Simulation summary

Calculations on the (0001) surface of Sc2Fe3Al in P63/mmc (ending in Al over Sc and, on the other side, ending in Sc over 3 Fe) with r²SCAN yield a mean surface excess energy per unit area of 1.99 J m-2 and an average of the principal surface stresses (mean of both faces, tension positive) of 2.6 N/m.
With r²SCAN+rVV10 with HSE06 band edges, we obtain for a vacancy on the In sublattice in tetragonal In2Se4Te in I4/m a ZPL energy for electron capture by the 0 charge state of 1.62 eV, a reorganisation energy λ for electron capture by a centre of charge 0 of 1.46 eV, a mean phonon energy E_ph for capture of an electron by the 0 charge state of 12 meV, a lower-bound estimate of the Huang–Rhys parameter S for electron trapping in charge state 0 of 126.6 and a classical barrier for nonradiative electron capture in the 0 charge state of 0.00 eV.
Calculations on a vacancy on the Sr sublattice in hexagonal BO3SbSr3 in P63/mmc (2b site (0, 0, 0.25)) with r²SCAN with HSE06 band edges (remark: further charges may be stable) yield a ZPL energy for electron capture by the -1 charge state of 2.11 eV, a reorganisation energy λ for electron capture by a centre of charge -1 of 0.41 eV, a mean phonon energy E_ph for capture of an electron by the -1 charge state of 39 meV, a lower-bound estimate of the Huang–Rhys parameter S for electron trapping in charge state -1 of 10.4, a classical barrier for nonradiative electron capture in the -1 charge state of 1.79 eV and an emission peak energy for radiative electron capture in charge state -1 of 1.70 eV.
Calculations on a Mg–In defect pair (Mg_Ga–In_Ga) in AsGa with HSE06 yield a complex binding energy (Fermi level at the valence band maximum, positive means attraction) of -0.01 eV, a complex binding energy (Fermi level in the middle of the gap, positive means attraction) of -0.01 eV, a complex binding energy (Fermi level at the conduction band minimum, positive means attraction) of -0.01 eV and a complex binding energy (neutral pair from neutral constituents, positive means attraction) of -0.01 eV.
Calculations on the double perovskite FeMoO6Sr2(101) surface in I4/m (outermost layer O, subsurface SrO, O and Mo) with r²SCAN yield an electron work function of 3.59 eV.
Calculations on the tetragonal CoF4Rb2(100) surface in I4/mmm (outermost layer CoF4Rb2, subsurface CoF4Rb2, from the bulk band edges) with r²SCAN+U yield a VBM depth below vacuum of 4.90 eV.
Calculations on the monoclinic Ga4NbO8(010) surface in C2/m (outermost layer Ga4NbO8, subsurface Ga4NbO8) with r²SCAN yield an outward displacement of the outermost Nb atoms relative to the slab centre of -0.43 Å.
Calculations on the cubic B12Y(100) surface in Fm-3m (outermost layer 4 B, subsurface 4 B) with r²SCAN yield an electron work function of 5.13 eV. Experiment gives B12Y (Fm-3m) a work function of 4.6 eV.
With HSE06, we obtain for a H–Zn defect pair (H_i–Zn_Ga) in GaN a complex binding energy (Zn_Ga⁻ + H_i⁺ ⇌ (Zn_Ga-H_i)⁰, positive means attraction) of 1.30 eV.
With r²SCAN+rVV10, we obtain for the rhombohedral S2Ta(0001) surface in R-3m (outermost layer S, subsurface Ta, S and S) a work of cleavage of 23.0 meV/Å^2 and an azimuthally averaged tensile surface stress of -0.1 N/m.
Calculations on a neutral vacancy on the Ba sublattice in monoclinic Ba3In2P4 in C2/c (Wyckoff position 4e at (0, 0.1, 0.25), Ba-rich limit) with r²SCAN+rVV10 yield a formation energy before geometry optimization of 5.41 eV and a total moment difference (final − initial) of 0.0 μB.
With HSE06, we obtain for the ε-Bi2O3(100) surface (outermost layer Bi, subsurface O, from the bulk band edges) a VBM depth below vacuum of 5.51 eV.